Computed values

compound, functional, result
bimolecular oxidative-addition reaction between Pt(CH₃)₂(CO)₂(g) and CH₃OH(g) producing PtH(CH₃O)(CH₃)₂(CO)₂(g), ωB97X-D3(BJ), atomic charge of Pt in the first reactant from Hirshfeld population analysis 0.27 e; length of the oxygen–hydrogen bond that reacts in the second reactant 0.96 Å; Mayer bond index for the O-H bond that reacts in the second reactant 0.98; Hirshfeld partial charge on the O atom of the second reactant -0.26 e
bimolecular oxidative-addition reaction between Pt(CH₃)₂(CO)₂(g) and SiH₂Cl₂(g) producing Pt(SiH₂Cl)(CH₃)₂Cl(CO)₂(g), ωB97X-D3(BJ), atomic charge of Pt in the first reactant from Hirshfeld population analysis 0.27 e; length of the silicon–chlorine bond that reacts in the second reactant 2.04 Å; Mayer bond index for the Si-Cl bond that reacts in the second reactant 1.18; Hirshfeld partial charge on the Si atom of the second reactant 0.35 e